Within LC-ωPBE-D3(BJ)/SMD//B3LYP-D4 with no outer waters, the aqueous conversion of [Fe(NO3)2(H2O)4]⁺ (octahedral, sextet, ligand bound by 2 O) to [Fe(NO3)2(H2O)4]⁺ (dodecahedral, sextet, ligand bound by 4 O) (ligand, in any protonation state: nitrate) (remark: not checked against measurements) is found to have a standard Gibbs energy change at 25 °C of 9.4 kJ/mol.